At the r2SCAN+rVV10 level, the layered Ruddlesden-Popper perovskite Sr2TiO4 ((001) film, -1% epitaxial strain, I4/mmm structure) (remark: not checked against measurements) shows an average distance from Sr to its bonded neighbors of 2.654 Å, a shortest Sr–ligand distance of 2.475 Å, a Sr effective coordination number of 8.8, a maximum Sr displacement from the ideal position of 0.05 Å, an average distance from Ti to its bonded neighbors of 1.941 Å and a shortest Ti–ligand distance of 1.919 Å.
At the r2SCAN+rVV10 level, (Sc, Nb) co-doped SrHfO3 perovskite (1 Sc and 1 Nb on Hf sites per 8 f.u.) (lowest in energy of the arrangements tried, relaxed to σij = 0, P-1 space group) (remark: not checked against measurements) shows an average distance from Sr to its bonded neighbors of 2.691 Å, a shortest Sr–ligand distance of 2.500 Å, a Sr effective coordination number of 8.4, a maximum Sr displacement from the ideal position of 0.18 Å, an average distance from Hf to its bonded neighbors of 2.075 Å and a shortest Hf–ligand distance of 2.055 Å.
According to r2SCAN+rVV10, the perovskite compound SrTiO3 ((001) film at +2% biaxial strain, space group Ima2) (remark: not checked against measurements) has an average distance from Sr to its bonded neighbors of 2.751 Å, a shortest Sr–ligand distance of 2.639 Å, a Sr effective coordination number of 11.2, a maximum Sr displacement from the ideal position of 0.13 Å, an average distance from Ti to its bonded neighbors of 1.942 Å and a shortest Ti–ligand distance of 1.873 Å.
According to r2SCAN+rVV10, Hf-alloyed SrTiO3 perovskite with 1 Hf on the Ti sublattice per 4 formula units ((111) epilayer with +2% biaxial strain, sp. gr. P1) (remark: not checked against measurements; for one orientation of the dopants) has an average distance from Sr to its bonded neighbors of 2.760 Å, a shortest Sr–ligand distance of 2.568 Å, a Sr effective coordination number of 10.7, a maximum Sr displacement from the ideal position of 0.13 Å, an average distance from Hf to its bonded neighbors of 2.070 Å and a shortest Hf–ligand distance of 2.057 Å.
According to r2SCAN+rVV10, Ruddlesden-Popper Sr3Ti2O7 with 2 La for Sr and 2 Al for Ti in 2 formula units (lowest arrangement found, stress-free, space group Cmcm) (remark: not checked against measurements) has an average distance from Sr to its bonded neighbors of 2.656 Å, a shortest Sr–ligand distance of 2.463 Å, a Sr effective coordination number of 8.8, a maximum Sr displacement from the ideal position of 0.05 Å, an average distance from La to its bonded neighbors of 2.679 Å and a shortest La–ligand distance of 2.664 Å.
At the r2SCAN+rVV10 level, the perovskite compound SrHfO3 ((001) film, -1% epitaxial strain, P21/m structure) (remark: not checked against measurements) shows an average distance from Sr to its bonded neighbors of 2.668 Å, a shortest Sr–ligand distance of 2.489 Å, a Sr effective coordination number of 8.1, a maximum Sr displacement from the ideal position of 0.16 Å, an average distance from Hf to its bonded neighbors of 2.071 Å and a shortest Hf–ligand distance of 2.062 Å.
At the r2SCAN+rVV10 level, a Ruddlesden-Popper Sr4Ti3O10 supercell (2 f.u.) in which Hf replaces 1 of the Ti atoms (C2/m phase, no external stress) (remark: not checked against measurements) shows an average distance from Sr to its bonded neighbors of 2.698 Å, a shortest Sr–ligand distance of 2.466 Å, a Sr effective coordination number of 9.7, a maximum Sr displacement from the ideal position of 0.08 Å, an average distance from Ti to its bonded neighbors of 1.957 Å and a shortest Ti–ligand distance of 1.935 Å.
According to r2SCAN+rVV10, perovskite SrTiO3 with 1 Mg for Sr in 8 formula units (stress-free, space group Amm2) (remark: not checked against measurements) has an average distance from Sr to its bonded neighbors of 2.701 Å, a shortest Sr–ligand distance of 2.466 Å, a Sr effective coordination number of 10.6, a maximum Sr displacement from the ideal position of 0.19 Å, an average distance from Mg to its bonded neighbors of 2.096 Å and a shortest Mg–ligand distance of 2.090 Å.
At the r2SCAN+rVV10 level, the perovskite compound SrZrO3 (orthorhombic Pnma film, (111) epitaxy, isotropic in-plane strain 0%) (remark: not checked against measurements) shows an average distance from Sr to its bonded neighbors of 2.674 Å, a shortest Sr–ligand distance of 2.513 Å, a Sr effective coordination number of 7.8, a maximum Sr displacement from the ideal position of 0.18 Å, an average distance from Zr to its bonded neighbors of 2.098 Å and a shortest Zr–ligand distance of 2.095 Å.
At the r2SCAN+rVV10 level, a (111) superlattice of perovskite SrTiO3 and BaTiO3 (3 and 1 cation planes in turn, stress-free, space group Cm) (remark: not checked against measurements) shows an average distance from Sr to its bonded neighbors of 2.765 Å, a shortest Sr–ligand distance of 2.691 Å, a Sr effective coordination number of 11.9, a maximum Sr displacement from the ideal position of 0.08 Å, an average distance from Ba to its bonded neighbors of 2.790 Å and a shortest Ba–ligand distance of 2.741 Å.
According to r2SCAN+rVV10, perovskite SrHfO3 with 1 Sc for Hf and 1 interstitial H in 8 formula units (lowest arrangement found, stress-free, space group P1) (remark: not checked against measurements) has an average distance from Sr to its bonded neighbors of 2.679 Å, a shortest Sr–ligand distance of 2.474 Å, a Sr effective coordination number of 8.1, a maximum Sr displacement from the ideal position of 0.27 Å, an average distance from Hf to its bonded neighbors of 2.079 Å and a shortest Hf–ligand distance of 1.978 Å.
According to r2SCAN+rVV10, In-substituted perovskite SrTiO3 (1 In_Ti + 1 H_i per 8 f.u.) (energetically preferred among sampled configurations, mechanically free, P1 structure) (remark: not checked against measurements) has an average distance from Sr to its bonded neighbors of 2.713 Å, a shortest Sr–ligand distance of 2.501 Å, a Sr effective coordination number of 10.4, a maximum Sr displacement from the ideal position of 0.27 Å, an average distance from Ti to its bonded neighbors of 1.939 Å and a shortest Ti–ligand distance of 1.841 Å.
At the r2SCAN+rVV10 level, the layered Ruddlesden-Popper perovskite Sr3Ti2O7 (I4/mmm phase, no external stress) (remark: not checked against measurements) shows an average distance from Sr to its bonded neighbors of 2.689 Å, a shortest Sr–ligand distance of 2.473 Å, a Sr effective coordination number of 9.8, a maximum Sr displacement from the ideal position of 0.02 Å, an average distance from Ti to its bonded neighbors of 1.952 Å and a shortest Ti–ligand distance of 1.946 Å.
At the r2SCAN+rVV10 level, a (111)-oriented SrTiO3/SrHfO3 perovskite superlattice (repeated bilayer of 2 and 2 cation planes, free of stress, monoclinic space group Pc) (remark: not checked against measurements) shows an average distance from Sr to its bonded neighbors of 2.724 Å, a shortest Sr–ligand distance of 2.520 Å, a Sr effective coordination number of 9.8, a maximum Sr displacement from the ideal position of 0.17 Å, an average distance from Ti to its bonded neighbors of 1.970 Å and a shortest Ti–ligand distance of 1.935 Å.
According to r2SCAN+rVV10, a (111)-oriented SrTiO3/BaTiO3 perovskite superlattice (periodic 1/3 stack of cation planes, vanishing stress tensor, sp. gr. R3m) (remark: not checked against measurements) has an average distance from Sr to its bonded neighbors of 2.788 Å, a shortest Sr–ligand distance of 2.688 Å, a Sr effective coordination number of 11.7, a maximum Sr displacement from the ideal position of 0.13 Å, an average distance from Ba to its bonded neighbors of 2.816 Å and a shortest Ba–ligand distance of 2.757 Å.
At the r2SCAN+rVV10 level, perovskite SrTiO3 with 2 In substituting for Ti and 1 O vacancy per 4 formula units (lowest-energy configuration found, relaxed to zero stress, space group Cm) (remark: not checked against measurements) shows an average distance from Sr to its bonded neighbors of 2.670 Å, a shortest Sr–ligand distance of 2.510 Å, a Sr effective coordination number of 8.1, a maximum Sr displacement from the ideal position of 0.41 Å, an average distance from In to its bonded neighbors of 2.104 Å and a shortest In–ligand distance of 2.003 Å.